With DFT-PBEsol, we obtain for scheelite-type LuVO4 (I41/a) (-1.2% biaxial strain in the (110) plane) an ε(0) of 17.0.
Calculations on Ir$_{4}$Bi$_{3}$SbP$_{4}$ (P1) with DFT-PBEsol yield a volume of 19.3 Å^3/atom.
Calculations on Sr$_{4}$BiTe$_{2}$Br (I4/mmm) with GAM yield a hole conductivity effective mass (directional harmonic mean) of 0.435 m₀, a Hill shear modulus of 16.03 GPa, an E$_{Hill}$ of 39.61 GPa, an elastic stiffness constant C$_{11}$ of 59.01 GPa and an elastic stiffness constant C$_{12}$ of 11.06 GPa.
With r2SCAN+D3(BJ), we obtain for Na$_{3}$Ca$_{3}$P$_{2}$Sb (P$\bar{6}$2m) a formation enthalpy of -0.96 eV atom⁻¹.
Calculations on tantalum monoboride (Cmcm) (+1.6% equibiaxial strain in (001)) with MACE-MPA-0 (machine-learned potential) yield a lowest q = 0 optical phonon frequency ν$_{opt}$ (minus sign if imaginary) of 152.6 cm⁻¹.
Calculations on NaLaAuSb (F$\bar{4}$3m) with DFT-PBEsol yield a formation enthalpy of -0.71 eV atom⁻¹.
With DFT-r2SCAN, we obtain for Sc$_{5}$FeSe$_{6}$ (P$\bar{3}$1m) (remark: not the ground state; without LO-TO splitting) a highest phonon wavenumber at q = 0 (without LO–TO splitting) of 272 cm⁻¹.
With HSEsol+SOC, we obtain for Li$_{2}$Ge$_{4}$Sb$_{5}$As (Cm) a volume of 27.2 Å^3/atom.
Experimentally, MnPd2 (orthorhombic, Pnma) has an ordered moment of 4 μB (powder, for Mn, sample with 32 at% Mn, neutron diffraction). With PBEsol+SOC, we obtain for MnPd$_{2}$ (Immm) (remark: not the ground state) an electronic DOS in a window of about ±0.2 eV centered on the Fermi energy of 0.710 states/eV per atom, a largest atomic spin magnetic moment of 3.872 μ_B and a maximum magnitude of the site-projected orbital moment of 0.018 μ_B.
Calculations on InLi2RbBr5Cl (P1, triclinic) (at 4 GPa) with WC yield a volume of 25.8 Å^3/atom.
With DFT-PBEsol, we obtain for Rb$_{3}$Al$_{2}$GaBi$_{3}$H$_{3}$ (R3) (+2% uniaxial deformation along [1$\bar{1}$00]) a theoretical band gap of 0.19 eV.
With PBEsol+DMFT, we obtain for Sc$_{2}$Ni$_{2}$Ge (Immm) a maximum PM-phase persistent d-shell moment of 0.041 μ_B, a max. d-shell μ$_{inst}$ of 0.991 μ_B and a quasiparticle mass enhancement factor m*/m$_{b}$ of 1.084.